dielectric-dependent PBE0 gives an a-Al$_{0.6}$Sn$_{0.4}$O$_{1.03}$N$_{0.44}$/GaN gate stack (remark: a learned potential made the glass) a theoretical electronic band gap of the insulating layer of 3.134 eV.
r2SCAN+rVV10 gives a bcc Nb (100)/monoclinic BiVO$_{4}$ (010) junction (remark: this method failed a lab check: work of separation) a work of separation (WoS) of 2.90 J/m².